We ran r2SCAN meta-GGA on Ga2LaPdPt2 (space group No. 65) and found that its electronic density of states N(E_F) with SO coupling is 0.39 per eV per atom.
We ran r2SCAN meta-GGA on Mg2PdSn2 (space group No. 141) and found that its electronic density of states N(E_F) with SO coupling is 0.19 per eV per atom.
When NaTlMn2I8 (space group P-3) is calculated with r2SCAN+U+rVV10, the electronic density of states N(E_F) with SO coupling is 0.62 per eV per atom.
When Pt2RhY3Zn3 (space group No. 189) is calculated with r2SCAN meta-GGA, the electronic density of states N(E_F) with SO coupling is 0.55 per eV per atom and the E_coh (SOC) is 4.50 eV/atom.
When Ba2BiNNi (space group No. 123) is calculated with r2SCAN+rVV10, the electronic density of states N(E_F) with SO coupling is 0.36 per eV per atom.
We ran r2SCAN meta-GGA on Mg4PtSr (space group No. 51) and found that its electronic density of states N(E_F) with SO coupling is 0.52 per eV per atom.
When Au2ScSn (space group No. 225) is calculated with r2SCAN meta-GGA, the electronic density of states N(E_F) with SO coupling is 0.34 per eV per atom.
When NbCo2Ir (space group Cmcm) is calculated with r2SCAN meta-GGA, the electronic density of states N(E_F) with SO coupling is 0.51 per eV per atom and the E_coh (SOC) is 5.78 eV/atom.